First-principles data

crystal, space group, method, Sc-3d N(E_F) per eV per Sc atom, Au-5d N(E_F) per eV per Au atom, N-2p N(E_F) per eV per N atom
AuNSc₃, "Pm-3m, No. 221", r2SCAN, 1.58, 0.13, 0.023